First-principles data

crystal & space group & case & functional & remark & result \\
\hline
anion fragmentation (Ga(CF₃)₂⁻ → Ga(CF₃) + CF₃⁻, gas phase) & - & - & ωB97M-V//ωB97X-D3(BJ) & not checked against measurements & energy change on dissociation at 0 K 2.15 eV \\
otherwise H-passivated 4H-SiC(0001) surface with bilayer-high steps & - & reaction SiH2Cl2(g) → SiHCl2* + H* (dissociative adsorption; SiHCl2 goes to the C atom and H to the Si atom) at an atom of a step's edge and a top atom bonded to it (bare C and bare Si), cell cross-section 2.62 nm² parallel to the surface & rev-vdW-DF2//r2SCAN+rVV10 & not checked against measurements & adsorption energy before reaction (negative if bound) -0.61 eV; reaction energy relative to the separated reactants -2.49 eV \\
an O vacancy near the interface of amorphous HfO2 on amorphous InGaZnO4 & - & 5.2 Å into the amorphous InGaZnO4 from interface 2, at a site bonded to 1 Ga + 2 In & HSE06 hybrid DFT & one site in one model; one charge is only metastable; the glass itself may hold the carrier; includes a wider rearrangement of the stack; not converged with the cell's size; a lower structure may be missing; this method missed its lab check; includes rebonding & total mass-weighted displacement, +2/0 23.6 amu^½ Å \\
TlCu2Se2 & I4/mmm & r2SCAN structure & r2SCAN + spin-orbit coupling + Boltzmann transport with a constant mean free path & not checked against measurements & [ρ(B) − ρ(0)]/ρ(0) (orbital, B ⊥ J, mean of three axes, Bλ = 100 T nm) 1.1 %; [ρ(B) − ρ(0)]/ρ(0) (orbital, B ⊥ J, mean of three axes, Bλ = 1000 T nm) 40 %; orbital LMR at B × MFP = 100 T nm (mean of three axes) 0.58 %; orbital LMR at B × MFP = 1000 T nm (mean of three axes) 21 % \\